Calculated properties

[r2SCAN] monoclinic La2Mg3Cu2Al [Cm, No. 8]: width of hyperbolic range = 0.00 eV, mean interband ε2 from 800 to 2500 nm = 39
[r2SCAN] tetragonal SrScB12 [P4/mmm, No. 123]: width of hyperbolic range = 0.47 eV, mean interband ε2 from 800 to 2500 nm = 3.3
[r2SCAN] PdCu6Ga [P-6m2]: width of hyperbolic range = 0.00 eV, mean interband ε2 from 800 to 2500 nm = 45
[r2SCAN] CaRh4As2 [P42/mnm]: width of hyperbolic range = 0.00 eV, mean interband ε2 from 800 to 2500 nm = 36
[r2SCAN] monoclinic FeNi [C2/m, No. 12]: width of hyperbolic range = 0.00 eV, mean interband ε2 from 800 to 2500 nm = 26
[r2SCAN] orthorhombic La3PtZn3 [Imm2, No. 44]: width of hyperbolic range = 0.00 eV, mean interband ε2 from 800 to 2500 nm = 48
[r2SCAN] monoclinic La3Pd3Ge8 [C2/m, No. 12]: width of hyperbolic range = 0.00 eV, mean interband ε2 from 800 to 2500 nm = 38
[r2SCAN] orthorhombic VRh5 [Cmmm, No. 65]: width of hyperbolic range = 0.00 eV, mean interband ε2 from 800 to 2500 nm = 104